Simulation summary

## wurtzite Al0.83Sc0.17N with 16.7% Y on the cation sublattice, zero external stress, random alloy modelled by one Al32Sc8Y8N48 SQS
GGA-PBEsol results
static permittivity perpendicular to c (at fixed strain): 10.57
static permittivity along c (at fixed strain): 13.90

## wurtzite-structure GaN containing 8.33 at.% zinc and 8.33 at.% hafnium relative to total cations, zero external stress, random alloy modelled by one Ga40Zn4Hf4N48 SQS
r²SCAN+rVV10 results
remark: not checked against measurements
static permittivity perpendicular to c (at fixed strain): 10.12
static permittivity along c (at fixed strain): 12.41

## wurtzite-structure GaN containing 4.17 at.% magnesium and 4.17 at.% germanium relative to total cations, zero external stress, random alloy modelled by one Ga44Mg2Ge2N48 SQS
LDA results
remark: not checked against measurements
static permittivity perpendicular to c (at fixed strain): 9.72
static permittivity along c (at fixed strain): 10.71

## wurtzite AlN with Lu on 33.3% of the cation sites, (0001) film at 0% biaxial strain, one quasi-random Al32Lu16N48 cell
GGA-PBEsol results
remark: not checked against measurements
static permittivity perpendicular to c (at fixed strain): 9.82
static permittivity along c (at fixed strain): 12.89

## wurtzite AlN with 8.33% In on the cation sublattice, (0001) layer biaxially strained by -1%, one Al44In4N48 quasirandom cell, no configurational averaging
LDA results
remark: not checked against measurements
static permittivity perpendicular to c (at fixed strain): 8.22
static permittivity along c (at fixed strain): 9.63

## wurtzite Al0.67Sc0.33N with B on 16.7% of the cation sites, (0001) film at -2% biaxial strain, one quasi-random Al24Sc16B8N48 cell
GGA-PBEsol results
remark: not checked against measurements
static permittivity perpendicular to c (at fixed strain): 11.55
static permittivity along c (at fixed strain): 16.77

## wurtzite-structure Al0.67Sc0.33N containing 2.08 at.% zinc and 2.08 at.% silicon relative to total cations, zero external stress, random alloy modelled by one Al30Sc16SiZnN48 SQS
r²SCAN+rVV10 results
static permittivity perpendicular to c (at fixed strain): 9.49
static permittivity along c (at fixed strain): 13.22

## wurtzite-structure AlN containing 4.17 at.% zinc and 4.17 at.% tin relative to total cations, zero external stress, random alloy modelled by one Al44Zn2Sn2N48 SQS
GGA-PBEsol results
static permittivity perpendicular to c (at fixed strain): 8.59
static permittivity along c (at fixed strain): 10.18

## wurtzite ZnO with 8.33% Ca on the cation sublattice, (0001) layer biaxially strained by -1%, one Zn44Ca4O48 quasirandom cell, no configurational averaging
r²SCAN+rVV10 results
remark: not checked against measurements
static permittivity perpendicular to c (at fixed strain): 8.41
static permittivity along c (at fixed strain): 9.34

## wurtzite ZnO:Hf with 2.08% cation-site substitution and 2.08% of cation sites vacant for charge compensation, zero external stress, random alloy modelled by one Zn46HfO48 SQS
GGA-PBEsol results
remark: not checked against measurements; the gap is narrow, which makes responses unsure
static permittivity perpendicular to c (at fixed strain): 10.10
static permittivity along c (at fixed strain): 11.45

## wurtzite Al0.83Sc0.17N with La on 12.5% of the cation sites, stress-free, one quasi-random Al34Sc8La6N48 cell
r²SCAN+rVV10 results
static permittivity perpendicular to c (at fixed strain): 11.34
static permittivity along c (at fixed strain): 14.80

## wurtzite Al0.75Sc0.25N with 8.33% La on the cation sublattice, (0001) layer biaxially strained by -3%, one Al32Sc12La4N48 quasirandom cell, no configurational averaging
r²SCAN+rVV10 results
remark: not checked against measurements
static permittivity perpendicular to c (at fixed strain): 10.70
static permittivity along c (at fixed strain): 13.52

## wurtzite AlN with Mg on 8.33% of the cation sites and Zr on 8.33% of the cation sites, stress-free, one quasi-random Al40Mg4Zr4N48 cell
r²SCAN+rVV10 results
static permittivity perpendicular to c (at fixed strain): 8.60
static permittivity along c (at fixed strain): 11.14

## wurtzite AlN with Ca on 8.33% of the cation sites and Si on 8.33% of the cation sites, (0001) film at +1% biaxial strain, one quasi-random Al40Ca4Si4N48 cell
r²SCAN results
remark: not checked against measurements
static permittivity perpendicular to c (at fixed strain): 8.62
static permittivity along c (at fixed strain): 10.14

## wurtzite GaN with 33.3% Yb on the cation sublattice, zero external stress, random alloy modelled by one Ga32Yb16N48 SQS
r²SCAN+rVV10 results
remark: not checked against measurements
static permittivity perpendicular to c (at fixed strain): 10.62
static permittivity along c (at fixed strain): 13.42

## wurtzite GaN with Zn on 25% of the cation sites and Si on 25% of the cation sites, stress-free, one quasi-random Ga24Zn12Si12N48 cell
GGA-PBEsol results
remark: not checked against measurements
static permittivity perpendicular to c (at fixed strain): 10.68
static permittivity along c (at fixed strain): 11.46

## wurtzite-phase Zn0.67Mg0.33O in which selenium occupies 8.33% of the anion positions, zero external stress, random alloy modelled by one Zn32Mg16O44Se4 SQS
r²SCAN results
remark: not checked against measurements
static permittivity perpendicular to c (at fixed strain): 7.99
static permittivity along c (at fixed strain): 9.24

## wurtzite GaN with 33.3% Gd on the cation sublattice, (0001) layer biaxially strained by +1%, one Ga32Gd16N48 quasirandom cell, no configurational averaging
GGA-PBEsol results
remark: not checked against measurements
static permittivity perpendicular to c (at fixed strain): 12.77
static permittivity along c (at fixed strain): 16.65

## wurtzite ZnO with Na on 8.33% of the cation sites and In on 8.33% of the cation sites, stress-free, one quasi-random Zn40Na4In4O48 cell
HSE results
remark: not checked against measurements
static permittivity perpendicular to c (at fixed strain): 8.37
static permittivity along c (at fixed strain): 9.60

## wurtzite-structure AlN containing 8.33 at.% zinc and 8.33 at.% tin relative to total cations, zero external stress, random alloy modelled by one Al40Zn4Sn4N48 SQS
r²SCAN results
static permittivity perpendicular to c (at fixed strain): 8.47
static permittivity along c (at fixed strain): 10.30

## wurtzite GaN with Sc on 50% of the cation sites, (0001) film at -3% biaxial strain, one quasi-random Ga24Sc24N48 cell
GGA-PBEsol results
remark: not checked against measurements
static permittivity perpendicular to c (at fixed strain): 11.33
static permittivity along c (at fixed strain): 13.51

## wurtzite GaN with 16.7% Gd on the cation sublattice, (0001) layer biaxially strained by -2%, one Ga40Gd8N48 quasirandom cell, no configurational averaging
r²SCAN results
remark: not checked against measurements
static permittivity perpendicular to c (at fixed strain): 10.55
static permittivity along c (at fixed strain): 12.20

## wurtzite-structure AlN containing 16.7 at.% magnesium and 16.7 at.% hafnium relative to total cations, zero external stress, random alloy modelled by one Al32Mg8Hf8N48 SQS
r²SCAN results
static permittivity perpendicular to c (at fixed strain): 8.92
static permittivity along c (at fixed strain): 11.89

## wurtzite-phase ZnO in which selenium occupies 8.33% of the anion positions, fully relaxed Zn48O44Se4 supercell
LDA results
remark: not checked against measurements
static permittivity perpendicular to c (at fixed strain): 10.03
static permittivity along c (at fixed strain): 11.28

## wurtzite Zn0.67Mg0.33O:Ga with 12.5% cation-site substitution and 6.25% of cation sites vacant for charge compensation, zero external stress, random alloy modelled by one Zn23Mg16Ga6O48 SQS
r²SCAN results
remark: not checked against measurements
static permittivity perpendicular to c (at fixed strain): 7.23
static permittivity along c (at fixed strain): 9.84

## wurtzite-structure ZnO containing 8.33 at.% lithium and 8.33 at.% scandium relative to total cations, zero external stress, random alloy modelled by one Zn40Li4Sc4O48 SQS
LDA results
remark: not checked against measurements
static permittivity perpendicular to c (at fixed strain): 9.04
static permittivity along c (at fixed strain): 11.31

## wurtzite GaN with Y on 16.7% of the cation sites, stress-free, one quasi-random Ga40Y8N48 cell
LDA results
remark: not checked against measurements
static permittivity perpendicular to c (at fixed strain): 10.85
static permittivity along c (at fixed strain): 12.81

## wurtzite-structure ZnO containing 4.17 at.% lithium and 4.17 at.% aluminum relative to total cations, zero external stress, random alloy modelled by one Zn44Li2Al2O48 SQS
LDA results
remark: not checked against measurements
static permittivity perpendicular to c (at fixed strain): 9.03
static permittivity along c (at fixed strain): 9.80

## wurtzite Al0.75Sc0.25N:Zr with 6.25% cation-site substitution and 2.08% of cation sites vacant for charge compensation, (0001) layer biaxially strained by -1%, one Al32Sc12Zr3N48 quasirandom cell, no configurational averaging
GGA-PBEsol results
remark: not checked against measurements
static permittivity perpendicular to c (at fixed strain): 10.12
static permittivity along c (at fixed strain): 15.62

## wurtzite GaN with Ca on 8.33% of the cation sites and Hf on 8.33% of the cation sites, (0001) film at -2% biaxial strain, one quasi-random Ga40Ca4Hf4N48 cell
r²SCAN+rVV10 results
remark: not checked against measurements
static permittivity perpendicular to c (at fixed strain): 9.88
static permittivity along c (at fixed strain): 11.83

## wurtzite AlN with Mg on 16.7% of the cation sites and Ta on 8.33% of the cation sites, (0001) film at -1% biaxial strain, one quasi-random Al36Mg8Ta4N48 cell
GGA-PBEsol results
remark: not checked against measurements
static permittivity perpendicular to c (at fixed strain): 8.93
static permittivity along c (at fixed strain): 10.79

## wurtzite GaN with 33.3% In on the cation sublattice, (0001) layer biaxially strained by -1%, one Ga32In16N48 quasirandom cell, no configurational averaging
r²SCAN results
remark: not checked against measurements
static permittivity perpendicular to c (at fixed strain): 10.48
static permittivity along c (at fixed strain): 11.80